DFT results

| Formula | Symmetry | System | Theory | Remark | WF [eV] |
|---|---|---|---|---|---|
| CaPd₂Au₄(101) surface | I4/mmm | 12.7 Å thick film | r2SCAN-L | - | 4.82 |
| Sc₅GeS₅ | - | (100)-oriented film, ~11 Å thick, indexed on the ordered crystal's axes, outermost Sc replaced by In | DFT-HSE06 | doubtful | 5.34 |